DFT results

[HSE06] Ni5Sn (#155): formation energy = 0.05 eV per atom
[PBEsol] CsRb2InBr3Cl (#6), -1.6% biaxial strain in the (001) plane: energy relative to the unstrained cell = 0.996 meV/atom, mean in-plane stress, positive in tension = -0.256 GPa
[BEEF-vdW] Ni2AuAg (#225) (remark: without LO-TO splitting): highest zone-center phonon = 195 cm⁻¹
[r2SCAN] ordered SnS1.5Se0.5 (#46), -2% biaxial strain in the (001) plane: energy relative to the unstrained cell = 6.042 meV/atom, mean in-plane stress, positive in tension = -2.017 GPa
[PBEsol] TaAu2 (#139), on the lattice of HfAu2: density of states within about 0.2 eV of the Fermi level = 0.842 states/eV per atom, mean Fermi velocity = 3.559 10⁵ m/s, Drude plasma energy (mean over directions) = 4.308 eV, Drude plasma energy (in the basal plane) = 4.399 eV, Drude plasma energy (along c) = 4.121 eV, resistivity times mean free path, ρλ (mean over directions) = 10.87 10⁻¹⁶ Ω m²
[PBEsol] HfS (P63mc): calculated band gap = 0.00 eV
[optB88-vdW] NiAs-type SnCu (#194): density of states within about 0.2 eV of the Fermi level = 0.353 states/eV per atom, mean Fermi velocity = 11.48 10⁵ m/s
[AM05] ordered Cs0.75Rb0.25PbI3 (#6): electron effective mass = 0.51 electron masses
[PBEsol] Ca2MgSi3 (R-3m): volume = 19.4 Å³ per atom
[WC] Zr3O4 (#139): density of states within about 0.2 eV of the Fermi level = 0.212 states/eV per atom
[MACE-MPA-0 (machine-learned potential)] WMoVCrC2 (#99): shear modulus (Hill average) = 146.1 GPa, Young's modulus (Hill average) = 385.9 GPa, elastic constant C11 = 536.7 GPa, elastic constant C12 = 337.9 GPa, elastic constant C13 = 208.8 GPa, elastic constant C33 = 638.3 GPa
[PET-MAD-S 1.6 (machine-learned potential)] CsCaP (#129), at 2 GPa: volume = 32.4 Å³ per atom
[HSE06] SiGe (Imm2), -2.4% biaxial strain in the (001) plane, other dimensions held: calculated band gap = 0.50 eV; vs experiment: Si0.5Ge0.5 (alloy, amorphous): optical gap 1.45 eV (film, hydrogenated a-Si,Ge:H, about 50 at.% Ge, glow discharge, Tauc plot)
[PBEsol] SrPt3Cu2 (#191): shear modulus (Hill average) = 70.40 GPa, Young's modulus (Hill average) = 183.4 GPa, elastic constant C11 = 251.4 GPa, elastic constant C12 = 106.4 GPa, elastic constant C13 = 103.0 GPa, elastic constant C33 = 264.1 GPa
[r2SCAN] TaRh (#11): formation energy = -0.50 eV per atom
[HISS] niobium monoselenide (#194): calculated band gap = 0.00 eV
[HSE12] Ag2Al2SSe3 (C2): calculated band gap = 2.85 eV
[SevenNet-0 (machine-learned potential)] NaSrHgBi (#216): formation energy = -0.57 eV per atom
[TPSS] ordered Al0.5Ga0.5N (#115): volume = 11.1 Å³ per atom
[HSE06] Na6OS2 (#164): electron effective mass = 0.29 electron masses
[r²SCAN+D3(BJ)-ATM] CdBe3Te4 (#160): calculated smallest direct gap = 2.205 eV
[r2SCAN] MgScNO (#123), -2.4% uniaxial strain along [001]: lattice constant a = 3.134 Å, lattice constant c = 4.265 Å, density = 3.936 g/cm³, mean distance to the nearest neighbour = 2.133 Å, shortest distance from O to its first shell of neighbours = 2.133 Å, longest distance from O to its first shell of neighbours = 2.216 Å
[PBEsol] RuPt3Ni2 (#156): transverse speed of sound in a polycrystal = 2.180 km/s, elastic Debye temperature = 307.3 K
[PBEsol] MnCo3Ga4 (#123), +1% uniaxial strain along [001] (remark: without LO-TO splitting): highest zone-center phonon = 262 cm⁻¹
[HSE06] SrYCd4 (I-4m2): formation energy = -0.20 eV per atom
[r2SCAN] SrCaCl4 (P4/nmm), 2 + 2 superlattice: calculated band gap = 5.59 eV
[HSE06] ordered Mg0.2Cd0.8Te0.6S0.4 (#8): calculated band gap = 1.64 eV
[r2SCAN] WAlS4 (#12) (remark: without LO-TO splitting): highest zone-center phonon = 461 cm⁻¹
[r2SCAN] Mg4Bi2AsPO12 (#38), at 1.5 GPa: lowest optical phonon at the zone centre (negative if imaginary) = -25.56 cm⁻¹, mean electronic relative permittivity = 3.396, long-wavelength refractive index (mean over directions) = 1.843
[LDA] PtNO2F6 (#65), at 1.5 GPa (remark: doubtful: the run may have ended in a false, metastable or unconverged electronic or spin state): volume = 10.9 Å³ per atom
[r2SCAN] ZrSnS4 (#82) (remark: without LO-TO splitting): highest zone-center phonon = 381 cm⁻¹
[r2SCAN] Hf5Cr (#65), on the lattice of Ti5Cr: lowest optical phonon at the zone centre (negative if imaginary) = -84.86 cm⁻¹